DFT results

rev-vdW-DF2 predicts that trigonal Ru3P2 (P-3m1, #164) has a calculated E_gap of 0.00 eV. r2SCAN meta-GGA predicts that monoclinic MnCoFe6Pd2Ni2 (Pm, #6) (periodic 1/1 multilayer) has a calculated E_gap of 0.00 eV. r2SCAN meta-GGA predicts that Mg4ZnSiAl4 (Pmmm) (1 + 1 superlattice) has a calculated E_gap of 0.00 eV. HSE06 hybrid DFT predicts that trigonal Ru3AsP (P3m1, #156) (periodic 1/1 multilayer) has a calculated E_gap of 0.00 eV. TASK predicts that TiGeO4 (Cmmm) (1 + 1 superlattice) has a calculated E_gap of 2.24 eV. HSE06 hybrid DFT gives rhombohedral Zr3Ta3Al2 (R32, #155) a calculated E_gap of 0.00 eV. DFT-LDA predicts that CaBi2O4 (C2/m) has a calculated E_gap of 1.73 eV. SOGGA gives antiperovskite Ba3SnO (Pm-3m) a calculated E_gap of 0.00 eV. HSE06 hybrid DFT gives Ag4SbBi (F-43m) a calculated E_gap of 0.00 eV. MN12-SX predicts that hexagonal YPtPdIn (P6_3mc, #186) has a calculated E_gap of 0.00 eV. MS2 gives monoclinic ordered PdPbSe0.5S0.5 (Pc, #7) (periodic 2/2 multilayer) a calculated E_gap of 0.00 eV. DFT-LDA predicts that a sheet of HfBiTe (bilayer, parallel stacking, Te over Te) has a calculated E_gap of 0.00 eV. HSE06+D3(BJ) predicts that a sheet of NiTe has a calculated E_gap of 0.00 eV. r²SCAN+rVV10 predicts that Pd2S (P63/mmc) has a calculated E_gap of 0.00 eV. r2SCAN meta-GGA predicts that MoWSiGe3 (Amm2) (1 + 1 superlattice) has a calculated E_gap of 0.00 eV. DFT-LDA predicts that NbNi3 (P63/mmc) has a calculated E_gap of 0.00 eV. HSE06 hybrid DFT predicts that triclinic ordered CuIn0.5Al0.5STe (P1, #1) has a calculated E_gap of 1.65 eV. DFT-LDA gives BaCaSeTe (P21/m) a calculated E_gap of 1.37 eV. r2SCAN meta-GGA predicts that trigonal Cs3RbK2BiAs (P3m1, #156) (periodic 1/1 multilayer) has a calculated E_gap of 0.30 eV. revTPSS gives LaBr2I (P21/m) a calculated E_gap of 2.79 eV. mTASK predicts that Nb10CuAg (Cmmm) (2 + 2 superlattice) has a calculated E_gap of 0.00 eV. MS2 predicts that a sheet of GeSb2Se4 (bilayer, 0° twist, Se atop Ge) has a calculated E_gap of 0.00 eV. rev-vdW-DF2 gives orthorhombic CuC2N3 (Cmcm, #63) (remark: doubtful: it relaxed to a cell whose proportions differ from the given one's by over 8%) a calculated E_gap of 2.04 eV. r2SCAN meta-GGA gives TiNi2SiGe (P4/mmm) (2 + 2 superlattice) a calculated E_gap of 0.00 eV.